DFT results

Formula & Symmetry & Functional & Remark & Heat of formation [eV per atom] \\
\hline
VNbO$_{4}$ (vanadium niobium oxide) & Cmmm, #65 & DFT-PBE & - & -2.51 \\
TaMo2 & I4/mmm & AM05 & doubtful: it includes the strain energy of another functional's geometry & -0.16 \\
Sn2InAl3O8 & Cm & PBEsol+D3 & doubtful: it includes the strain energy of another functional's geometry & -2.20 \\
Pd6Si2Ge & P3 & DFT-PBEsol & - & -0.69 \\
Mn2PtPd & Pmmm & DFT-PBEsol & doubtful: it includes the strain energy of another functional's geometry & -0.40 \\
Na$_{2}$Mg$_{2}$SiSe & Pmm2, #25 & SevenNet-l3i5 (machine-learned potential) & - & -0.32 \\
SnPbGeSiO$_{8}$ & P2, #3 & DFT-PBE & - & -1.55 \\
Ga$_{3}$PAsSb & Cm, #8 & PET-MAD-S 1.6+D3(BJ) (machine-learned potential) & - & -0.36 \\